Calculations on a Si dangling bond (backed by three Si, a centre of the Pb family) with added H near the interface of Si(110)/SiO2 interface (0.8 Å from interface 2 on the Si side) with r2SCAN (remark: one site in one model; a lower structure may be missing; the same calculation in HSE06 missed its lab check) yield a binding energy (positive if bound) relative to interstitial H 7.7 Å into the Si (Fermi level at the VBM of Si) of 2.10 eV, a binding energy (positive if bound) relative to interstitial H 7.7 Å into the Si (Fermi level at mid-gap of Si) of 2.48 eV and a binding energy (positive if bound) relative to interstitial H 7.7 Å into the Si (Fermi level at the CBM of Si) of 2.48 eV.